First-principles data

1. HfSn3Se8, sheet: PET-OMAD-S+D3(BJ) (machine-learned potential) (remark: doubtful: the cell and its end members may not have kept one structure) mixing enthalpy ΔH_mix with respect to SnSe2 and HfSe2 in the same 2D structure 29.77 meV/atom
2. hafnium tin selenide HfSnSe4, freestanding sheet: DFT-LDA (remark: doubtful: it includes the strain energy of another functional's geometry) mixing enthalpy ΔH_mix with respect to SnSe2 and HfSe2 in the same 2D structure 58.35 meV/atom